We ran WC on Ag_Ni in NiIr4 (space group No. 166) (1 in 7) and found that its near-Fermi-level density of states (DOS, window half-width ≈ 0.4 eV) is 1.131 states/eV per atom.

We ran HSE06 on the (010) surface plane of PdRh5Mn6 (space group No. 65) (6.4 Å film) (remark: doubtful: it includes the strain energy of another functional's geometry) and found that its γ_surf is 1.9 J m⁻².

When Cl_O in IrCs3O4 (space group No. 139) (1 in 16) is calculated with r²SCAN+D3(BJ)-ATM, the calculated highest occupied to lowest unoccupied eigenvalue gap is 0.129 eV.

When the (001) surface of KLiCu2Br4 (space group I222) (4.2 Å film) is calculated with GW (G0W0 from r²SCAN), the calculated smallest direct gap is 5.911 eV.

When a neutral Rh-on-Ir antisite in Mg3Ir2RhSn3 (space group P-62m) (27-atom cell, from the pure elements) is calculated with rev-vdW-DF2 (remark: doubtful: it includes the strain energy of another functional's geometry), the E_form is -0.3 eV.

When Al_Ni in AgNi2Zr2 (space group No. 127) (1 in 12) is calculated with PBEsol, the substitution energy is 0.5 eV.

We ran HSE06 on the (001) surface plane of CaLiAs (space group No. 62) (11.8 Å film) and found that its electron affinity is 1.6 eV.

When Bi2AgSe3Cl (space group No. 11) is calculated with HISS, the calculated band gap Eg is 1.2 eV.

We ran r²SCAN+SOC on the (11-20) surface plane of InPdPtLa (space group No. 160) (6.9 Å film) and found that its γ_surf is 1.1 J m⁻².

When a (010)-cut slab of ZrAuInTe3 (about 8 Å thick (on the ordered crystal's own axes), with Hg for the outermost In) is calculated with MS1, the calculated band gap Eg is 0.0 eV.

We ran SCAN on Ir3Ca5O12 (space group No. 189) and found that its near-Fermi-level density of states (DOS, window half-width ≈ 0.4 eV) is 0.502 states/eV per atom.

We ran HSE06 on the (110) surface plane of In3Hf5 (space group No. 123) (8.7 Å film) and found that its near-Fermi-level density of states (DOS, window half-width ≈ 0.2 eV) is 0.837 states/eV per atom.

We ran HSE06+D3(BJ) on I substituting for Se (site 5 of 6) in TaW3S2Se6 (space group Pm) (1 in 12) and found that its near-Fermi-level density of states (DOS, window half-width ≈ 0.4 eV) is 0.177 states/eV per atom.

We ran OFR2 on an ultrathin sheet of Ga2CrS4 (space group No. 164) (1 layer) and found that its near-Fermi-level density of states (DOS, window half-width ≈ 0.2 eV) is 0.537 states/eV per atom, its spin polarization near the Fermi level is 59.10 % and its maximum atom-resolved spin moment is 3.382 μB.

When V_Pt^{0} in BiPtHf6 (space group No. 200) (32-atom cell, from the pure elements) is calculated with HSE06 (remark: doubtful: it includes the strain energy of another functional's geometry), the E_form is 5.9 eV.

We ran PBEsol on Mg_Ti in ilmenite-type TiNiO3 (1 in 8) and found that its cell spin magnetic moment is 14 μB and its maximum atom-resolved spin moment is 1.465 μB.

We ran WC on a neutral Sc-on-Ni antisite in Sc2NiZn3 (space group R-3m) (24-atom cell) and found that its near-Fermi-level density of states (DOS, window half-width ≈ 0.4 eV) is 0.825 states/eV per atom.

When the (100) surface plane of Sn2Pd2Y (space group No. 129) (4.4 Å film) is calculated with rev-vdW-DF2, the calculated band gap Eg is 0.0 eV.

When an ultrathin sheet of CdI2 (space group No. 166) (1 layer) is calculated with HSE06+D3, the cleavage energy is 0.1 J m⁻².

We ran HSE06 on ZnRh2B (space group No. 63) (remark: doubtful: it includes the strain energy of another functional's geometry) and found that its E_form is -0.6 eV per atom.

When BiBa4Li4Sb3 (space group No. 107) is calculated with SevenNet-0 (machine-learned potential), the E_form is -1.0 eV per atom.

When the (11-20) surface plane of MoW2TaN4 (space group No. 187) (7.1 Å film) is calculated with AM05, the E_vac − EF is 3.9 eV.

We ran MS1 on the (110) surface plane of GaOsNbMg (space group No. 216) (11.0 Å film) (remark: doubtful: it includes the strain energy of another functional's geometry) and found that its γ_surf is 2.0 J m⁻².

We ran r2SCAN on Ge_Si^{0} (4-fold site) in Ni4La2GeSi3 (space group No. 115) (30-atom cell) and found that its average outward breathing displacement of the defect's nearest neighbours is 0.054 angstrom and its largest host-atom relaxation distance is 0.056 angstrom.